Calculated properties

Al_{As}[0] (site 6 of 8) in Ga3AlAs4 (Pm, no. 6) (32 atoms per supercell) was studied in PBE+D3(BJ), where its calculated E_gap (HOMO-LUMO) equals 0.000 eV.
Na2Ag2SeTe (P4mm, no. 99) was studied in DFT-PBEsol, where its calculated E_gap (HOMO-LUMO) equals 0.073 eV.